First-principles data

a mean-field microkinetic model on rev-vdW-DF2 (worse than guessing on published processes) run on Ir(111) surface under thermal ALD of Ir with Ir(CH2CHCH2)3, O2 and NH3 supplied in turn, doses: 10 Pa for 2 s then 100 Pa for 10 s then 100 Pa for 10 s, with 5 s purges (remark: this model missed its lab check; the precursor already loosens a ligand as it lands; the model has no sink for the precursor's carbon, so any that stays limits growth; self-limited growth) finished: net Ir growth per cycle at 200 °C = 1.8 atoms/nm², net Ir growth per cycle at 300 °C = 1.4 atoms/nm²